Crystal	Case	Theory	Remark	Result
pristine (101̄0) face of AlN	ordered monolayer of the thiol C6H6S (R-SH → RS* + H*, R = phenyl, H* on a surface anion), 3.24 molecules per nm², 1 per cell	BEEF-vdW on rev-vdW-DF2 geometries	this kind of calculation missed its lab check; such changes were mostly too negative	work function change upon coating (vacuum level shift, no band bending) -0.37 eV
bare Ag(111) surface	ordered monolayer of the thiol C11H24OS (R-SH → RS* + ½ H2, R = 11-hydroxyundecyl), 5.56 molecules per nm², 2 per cell	BEEF-vdW on rev-vdW-DF2 geometries	this kind of calculation missed its lab check; without the metal adatoms that real thiolates bind; such changes were mostly too negative	overlayer-induced change in work function ΔW 0.64 eV
bare Rh(111) surface	ordered monolayer of the phosphonic acid C12H27O3P (R-PO(OH)2 → RPO3* + H2, R = dodecyl), 4.6 molecules per nm², 2 per cell	rev-vdW-DF2	this kind of calculation missed its lab check; such changes were mostly too negative	overlayer-induced change in work function ΔW -1.15 eV
clean wurtzite ZnO(101̄0)	ordered monolayer of the thiol C6H5F9S (R-SH → RS* + H*, R = 1H,1H,2H,2H-perfluorohexyl, H* on a surface anion), 1.99 molecules per nm², 1 per cell	optB88-vdW on rev-vdW-DF2 geometries	this kind of calculation missed its lab check; such changes were mostly too negative	work function change upon coating (vacuum level shift, no band bending) -0.11 eV
bare Pt(111) surface	ordered monolayer of the thiol C11H24OS (R-SH → RS* + ½ H2, R = 11-hydroxyundecyl), 3.75 molecules per nm², 1 per cell	r2SCAN+rVV10 on rev-vdW-DF2 geometries	this kind of calculation missed its lab check; such changes were mostly too negative	overlayer-induced change in work function ΔW -2.23 eV
bare Au(111) surface	ordered monolayer of the amine C18H39N (R-NH2 → RNH2*, R = octadecyl), 3.92 molecules per nm², 2 per cell	BEEF-vdW on rev-vdW-DF2 geometries	this kind of calculation missed its lab check; such changes were mostly too negative; without the herringbone reconstruction; not every molecule is bonded to the surface	overlayer-induced change in work function ΔW -1.97 eV
hydroxylated rutile SnO2(110), with 4.7 terminal OH and 4.7 bridging OH per nm²	ordered monolayer of the silanetriol C10H7F17O3Si (O-H* + R-Si(OH)3 → O-Si(OH)2R* + H2O, R = 1H,1H,2H,2H-perfluorodecyl), 2.33 molecules per nm², 1 per cell	optB88-vdW on rev-vdW-DF2 geometries	this kind of calculation missed its lab check; sensitive to the slab's thickness; such changes were mostly too negative; the silanes aren't cross-linked	work function change upon coating (vacuum level shift, no band bending) 1.36 eV
bare Cu(100) surface	ordered monolayer of the carboxylic acid C13H23F3O2 (R-COOH → RCOO* + ½ H2, R = 12,12,12-trifluorododecyl), 3.94 molecules per nm², 1 per cell	optB88-vdW on rev-vdW-DF2 geometries	this kind of calculation missed its lab check; such changes were mostly too negative; noisy by about 0.05 eV	overlayer-induced change in work function ΔW 0.41 eV
bare Ni(111) surface	ordered monolayer of the carboxylic acid C12H24O2 (R-COOH → RCOO* + ½ H2, R = undecyl), 4.81 molecules per nm², 1 per cell	BEEF-vdW on rev-vdW-DF2 geometries	this kind of calculation missed its lab check; such changes were mostly too negative	overlayer-induced change in work function ΔW -1.25 eV
pristine (110) face of NiAl	ordered monolayer of the alcohol C12H26O (R-OH → RO* + ½ H2, R = dodecyl), 3.46 molecules per nm², 2 per cell	r2SCAN+rVV10 on rev-vdW-DF2 geometries	this kind of calculation missed its lab check; such changes were mostly too negative	overlayer-induced change in work function ΔW -1.91 eV
pristine (110) face of RuO₂	ordered monolayer of the alcohol C12H26O (R-OH → RO* + H*, R = dodecyl, H* on a surface anion), 2.55 molecules per nm², 1 per cell	optB88-vdW on rev-vdW-DF2 geometries	this kind of calculation missed its lab check; r2SCAN+rVV10's magnetism here may be an artefact; such changes were mostly too negative; noisy by about 0.05 eV; without spin, though the layer may be magnetic	overlayer-induced change in work function ΔW -0.82 eV
bare ZrN(100)	ordered monolayer of the carboxylic acid C13H26O2 (R-COOH → RCOO* + ½ H2, R = dodecyl), 3.82 molecules per nm², 2 per cell	r2SCAN+rVV10 on rev-vdW-DF2 geometries	this kind of calculation missed its lab check; such changes were mostly too negative	overlayer-induced change in work function ΔW 0.24 eV